AgPt (P4/nmm, No. 129), 4 + 4 superlattice
functional: HSEsol+SOC
DOS near EF (about ±0.4 eV): 0.571 states/eV per atom

stannite-type Cu₂HgSnTe₄
functional: DFT (r2SCAN)
formation enthalpy: -0.2 eV per atom

Mn₂GaBi₃ (P4̄m2, No. 115)
functional: PET-OMat-S (machine-learned potential)
arithmetic mean of the Voigt and Reuss shear moduli: 7.75 GPa
E_Hill: 22.28 GPa
elastic modulus C11: 63.13 GPa
elastic modulus C12: 61.28 GPa
elastic modulus C13: 44.79 GPa
elastic modulus C33: 113.1 GPa

Nb₂WB₆ (R3̄m, No. 166)
functional: PET-OMat-S (machine-learned potential)
bulk elastic modulus: 278 GPa